crystal	case	theory	remark	electron affinity (from the bulk band edge, mean of both faces) [eV]
free-standing ($\bar{1}$11) slab of monoclinic (P21/c) Hf$_{0.5}$Zr$_{0.5}$O$_2$ with 2 cation layers	alternating Hf/Zr layers, coverage of 4 H$_2$O per 44 Å² surface cell on each side	HSE06 on r2SCAN+rVV10 geometries	not checked against measurements; some molecules are loosely bound and turn easily; sensitive to the arrangement of H; the k-mesh can miss a band edge	0.80